Q: What does DFT (LDA) give for PtCo2IrSi4 (Pm) (remark: doubtful: it includes the strain energy of another functional's geometry)?
A: The ΔH_f is -0.72 eV per atom.

Task: estimate the DFT-PBE result for VW3Ge4Si4 (Imm2) (at 2.5 GPa).
Answer: lattice parameter a 4.603 Å, b-axis lattice constant 9.207 Å, c 8.046 Å, density ρ 9.792 g/cm3, average distance from each atom to its closest neighbor 2.620 Å and shortest W–neighbor distance in the first coordination shell 2.629 Å

Task: estimate the PET-MAD-S 1.6 (machine-learned potential) result for Ba2MgBr6 (P-3m1).
Answer: C11 27.44 GPa, C12 30.08 GPa, C13 22.50 GPa, C33 35.38 GPa and C44 14.63 GPa

Task: estimate the rev-vdW-DF2 result for SnSSe (P-3m1).
Answer: volume 24.6 Å3/atom

Q: What does DFT-PBE give for ordered Ge1.5Sn1.5N4 (P-6) (under 10 GPa pressure)?
A: The electron effective mass is 0.18 m₀.

Task: estimate the DFT-PBEsol result for In5AgTe8 (C2).
Answer: lattice parameter a 8.783 Å, b-axis lattice constant 12.37 Å, c 8.799 Å, density ρ 5.913 g/cm3, average distance from each atom to its closest neighbor 2.780 Å and β angle of the conventional unit cell 90.21 degrees

Task: estimate the PBE+D3(BJ) result for ZrI4 (P2/c) (+1.2% uniaxial strain parallel to [100]).
Answer: lattice parameter a 7.248 Å, b-axis lattice constant 8.315 Å, c 7.019 Å, density ρ 4.976 g/cm3, average distance from each atom to its closest neighbor 2.780 Å and shortest Zr–neighbor distance in the first coordination shell 2.714 Å
When unstrained ZrI4 (monoclinic, P2/c) is measured, the density is 4.793 g/cm³.

Task: estimate the rev-vdW-DF2 result for PbCu3O4 (Cm) (at the lattice parameters of Sn3PbO4).
Answer: net magnetization 0.04 μB per atom

Task: estimate the EAM (force field) result for 2H-Ag (-1.2% equibiaxial strain in (10-10)) (remark: without LO-TO splitting).
Answer: highest Γ-point phonon frequency 182 1/cm

Q: What does PET-MAD-S 1.6 (machine-learned potential) give for ordered Hf0.25Zr0.75Si2 (C222)?
A: The bulk modulus K is 122 GPa.

Q: What does DFT-PBEsol give for SnTi2Ba3O9 (Cmm2) (ε = +2.4% along [010], all other strain components zero)?
A: The E_strain is 6.694 meV/atom and the uniaxial tensile stress (negative in compression) is 6.989 GPa.

Task: estimate the rVV10 result for CoRh (P-6m2) (+1% equibiaxial strain in (11-20)).
Answer: net magnetization 1.26 μB per atom

Task: estimate the DFT-r2SCAN result for Al2LuLaO6 (P-3m1) (+2.25% equibiaxial strain in (11-20)).
Answer: reciprocal of the direction-averaged inverse hole effective mass 1.945 m₀, E_strain 8.161 meV/atom and ⟨σ_∥⟩ (tension positive) 4.933 GPa

Task: estimate the DFT-PBE result for Mg5In (P-62m) (-0.75% uniaxial strain along [0001]).
Answer: volume 22.9 Å3/atom

Q: What does DFT-PBEsol give for ZrHfPb2O6 (Pmm2)?
A: The volume is 14.3 Å3/atom.

Q: What does DFT-PBEsol give for WTeO6 (P4cc)?
A: The ΔH_f is -1.53 eV per atom.

Task: estimate the DFT-PBEsol result for a freestanding sheet of Pt2Ti2S4Te3Se (at the lattice parameters of Sn2Pt2S4Te3Se) (remark: doubtful).
Answer: E_vac − E_F 5.03 eV

Q: What does DFT (LDA) give for a sheet of MgO?
A: The average two-dimensional elastic modulus E_2D is 189.4 N/m.

Task: estimate the r²SCAN+D3(BJ) result for MoWS2Te2 (Cm) (+1.5% equibiaxial strain in (100)).
Answer: lattice parameter a 13.86 Å, b-axis lattice constant 3.411 Å, c 5.863 Å, density ρ 7.328 g/cm3, average distance from each atom to its closest neighbor 2.509 Å and shortest W–neighbor distance in the first coordination shell 2.391 Å

Q: What does DFT-r2SCAN give for HfWN2 (P-6) (-2.25% biaxial strain in the (0001) plane)?
A: The near-Fermi-level density of states (DOS, window half-width ≈ 0.4 eV) is 0.136 states/eV per atom.

Q: What does DFT-PBEsol give for CrCuO2 (C2/m) (+0.5% equibiaxial strain in (001)) (remark: doubtful)?
A: The reciprocal of the direction-averaged inverse hole effective mass is 2.655 m₀.

Q: What does DFT-PBE give for Ge2Pb5C (Pm)?
A: The volume is 29.0 Å3/atom.

Q: What does DFT-r2SCAN give for Sc2BN3 (P4/mmm)?
A: The volume is 10.4 Å3/atom.

Q: What does WC give for PdNi3Sn2Si2 (Pm) (-1.5% biaxial strain in the (001) plane)?
A: The theoretical E_gap is 0.00 eV.